First-principles data

1. a parallel bilayer of GaS sliding from AbbA BccB to AbbA CaaC stacking, at +2% biaxial strain, sites lettered from the bottom, anions in capitals: rev-vdW-DF2 (remark: not checked against measurements) in-plane lattice constant held at that of the equally strained single layer 3.672 angstrom, change in the electrostatic potential offset (upper vacuum plateau minus lower) 22.0 mV, half the magnitude of the change in 2D out-of-plane polarization on switching 0.097 pC/m, ideal interlayer shear strength 307 MPa, monolayer (1L) 2D stiffness C11 74.1 N/m, monolayer (1L) 2D stiffness C12 14.3 N/m